Computed values

Compound; Symmetry; Case; Functional; net spin magnetic moment per cell [μ_B]; Maximum local spin moment [μ_B]
sodium lead manganese bromide Na₂PbMnBr₆; R3; neutral missing bromine atom (site 1 of 2), cell size N_atoms = 30; r2SCAN+rVV10; 14; 4.608
lutetium pyrogermanate; C2/m; neutral missing germanium atom, cell size N_atoms = 33; r2SCAN meta-GGA; 4; 0.903